Calculated properties

Calculations on CaAuAl₄ (space group No. 63) with DFT (r2SCAN) (remark: metallic, and in good metals electrons carry most of the heat) yield a bulk over shear modulus of 1.63, a longitudinal sound speed of 5.42 km/s, a transverse sound speed of 3.15 km/s, a mean sound speed of 3.50 km/s, a Debye temperature of 389 K and a minimum lattice thermal conductivity of 0.91 W/(m K).

Calculations on Nd₃FeGaS₇ (space group No. 173) with DFT (r2SCAN) yield a bulk over shear modulus of 2.16, a longitudinal sound speed of 4.54 km/s, a transverse sound speed of 2.43 km/s, a mean sound speed of 2.71 km/s, a Debye temperature of 288 K and a minimum lattice thermal conductivity of 0.66 W/(m K).

Calculations on Ba₂CaCu₂ (space group No. 127) with DFT (r2SCAN) (remark: metallic, and in good metals electrons carry most of the heat) yield a bulk over shear modulus of 2.02, a longitudinal sound speed of 2.84 km/s, a transverse sound speed of 1.55 km/s, a mean sound speed of 1.73 km/s, a Debye temperature of 159 K and a minimum lattice thermal conductivity of 0.32 W/(m K).

Calculations on La₂Ir₄CuSi₃ (space group No. 115) with DFT (r2SCAN) (remark: metallic, and in good metals electrons carry most of the heat) yield a bulk over shear modulus of 2.96, a longitudinal sound speed of 4.72 km/s, a transverse sound speed of 2.28 km/s, a mean sound speed of 2.56 km/s, a Debye temperature of 293 K and a minimum lattice thermal conductivity of 0.76 W/(m K).

With r2SCAN+U, we obtain for CsTi₃Si₂O(PO₄)₆ (space group No. 15) a bulk over shear modulus of 1.54, a longitudinal sound speed of 5.81 km/s, a transverse sound speed of 3.42 km/s, a mean sound speed of 3.79 km/s, a Debye temperature of 469 K and a minimum lattice thermal conductivity of 1.2 W/(m K).

Calculations on LaY₂Rh₃ (space group No. 164) with DFT (r2SCAN) (remark: metallic, and in good metals electrons carry most of the heat) yield a bulk over shear modulus of 5.44, a longitudinal sound speed of 4.00 km/s, a transverse sound speed of 1.54 km/s, a mean sound speed of 1.74 km/s, a Debye temperature of 188 K and a minimum lattice thermal conductivity of 0.52 W/(m K).

Calculations on B (space group Pnnm) with DFT (r2SCAN) yield a bulk over shear modulus of 0.92, a longitudinal sound speed of 14.7 km/s, a transverse sound speed of 9.81 km/s, a mean sound speed of 10.7 km/s, a Debye temperature of 1670 K and a minimum lattice thermal conductivity of 5.2 W/(m K). Measurements on B (phase not stated) find a longitudinal speed of sound of 14.2 km/s (ceramic, ultrasonic velocity), a transverse speed of sound of 9 km/s and a Debye temperature of 1250 K (mean value).

With DFT (r2SCAN), we obtain for Ni₅Ir (space group No. 12) (remark: metallic, and in good metals electrons carry most of the heat) a bulk over shear modulus of 2.24, a longitudinal sound speed of 5.63 km/s, a transverse sound speed of 2.98 km/s, a mean sound speed of 3.33 km/s, a Debye temperature of 442 K and a minimum lattice thermal conductivity of 1.3 W/(m K).

With DFT (r2SCAN), we obtain for CdZn(SeCN)4 (space group I-4) a bulk over shear modulus of 2.26, a longitudinal sound speed of 2.18 km/s, a transverse sound speed of 1.15 km/s, a mean sound speed of 1.28 km/s, a Debye temperature of 136 K and a minimum lattice thermal conductivity of 0.32 W/(m K).

Calculations on KBi(SO4)Cl2 (space group P212121) with DFT (r2SCAN) yield a bulk over shear modulus of 1.86, a longitudinal sound speed of 3.23 km/s, a transverse sound speed of 1.81 km/s, a mean sound speed of 2.01 km/s, a Debye temperature of 221 K and a minimum lattice thermal conductivity of 0.52 W/(m K).

Calculations on Y₂Ni₂O₇ (space group No. 227) with r2SCAN+U yield a bulk over shear modulus of 1.77, a longitudinal sound speed of 7.95 km/s, a transverse sound speed of 4.52 km/s, a mean sound speed of 5.02 km/s, a Debye temperature of 678 K and a minimum lattice thermal conductivity of 1.9 W/(m K).

Calculations on Fe2Rh6B (space group Fm-3m) with DFT (r2SCAN) (remark: metallic, and in good metals electrons carry most of the heat) yield a bulk over shear modulus of 2.34, a longitudinal sound speed of 5.98 km/s, a transverse sound speed of 3.12 km/s, a mean sound speed of 3.49 km/s, a Debye temperature of 441 K and a minimum lattice thermal conductivity of 1.2 W/(m K).

With DFT (r2SCAN), we obtain for Sr3Ir4Zn2 (space group C2/m) (remark: metallic, and in good metals electrons carry most of the heat) a bulk over shear modulus of 2.67, a longitudinal sound speed of 3.77 km/s, a transverse sound speed of 1.88 km/s, a mean sound speed of 2.11 km/s, a Debye temperature of 223 K and a minimum lattice thermal conductivity of 0.53 W/(m K).

With DFT (r2SCAN), we obtain for Ti₃Pd₃Ge₂Si (space group No. 189) (remark: metallic, and in good metals electrons carry most of the heat) a bulk over shear modulus of 2.21, a longitudinal sound speed of 5.92 km/s, a transverse sound speed of 3.15 km/s, a mean sound speed of 3.52 km/s, a Debye temperature of 423 K and a minimum lattice thermal conductivity of 1.1 W/(m K).

With DFT (r2SCAN), we obtain for Ca₂Au₂GaAl₃ (space group No. 8) (remark: metallic, and in good metals electrons carry most of the heat) a bulk over shear modulus of 1.60, a longitudinal sound speed of 4.60 km/s, a transverse sound speed of 2.68 km/s, a mean sound speed of 2.98 km/s, a Debye temperature of 327 K and a minimum lattice thermal conductivity of 0.76 W/(m K).

With DFT (r2SCAN), we obtain for RhIr(BO₃)₂ (space group No. 148) a bulk over shear modulus of 2.08, a longitudinal sound speed of 7.19 km/s, a transverse sound speed of 3.89 km/s, a mean sound speed of 4.34 km/s, a Debye temperature of 619 K and a minimum lattice thermal conductivity of 1.9 W/(m K).